Simulation summary

Compound; Symmetry; System; Functional; Result
Na5In2SbTe4S4; P2; -; r²SCAN; "mass density 3.87 g/cc; decomposition energy (negative if stable) 101 meV per atom; cohesive energy 2.91 eV atom⁻¹"
Fe3Co4Zn; #229; dilute Cu solute; r²SCAN; "Cu solution energy E_sol 0.07 eV; Cu dissolution enthalpy under solute-saturated conditions 0.22 eV; ΔV per Cu atom -0.6 Å3; ΔH_sol(saturation) − ΔH_sol(elemental reference) 0.15 eV"
Li2SnSe3; Cmc21; -; r2SCAN+rVV10; total magnetic moment per atom 0.00 μB per atom
cubic CdIn2S4; -; -; r2SCAN+rVV10, with faces that a learned potential relaxed and DFT didn't; E_f (5 nm NP, from slabs relaxed by MLIP, not DFT) -0.695 eV atom⁻¹